- amorphous SiO<sub>2</sub> with a surface F coverage of 4.1 nm⁻², etch step (*O)2SiF2 + H2O(g) → (*O)SiF2(OH) + *OH (H2O breaking the Si-O back bond), at the Si atom initially bonded to two F (1.56, 1.58 Å) and two O (1.60, 1.61 Å), 1.61 Å bond cleaved, 1.45 nm² surface cell: r²SCAN+rVV10 (remark: one patch of a glass that a learned potential made; one site of one small amorphous model; the surface is metastable, as it has a lower form) length of the new Si-O bond in the product 1.62 Å, length of the new O-H bond in the product 0.97 Å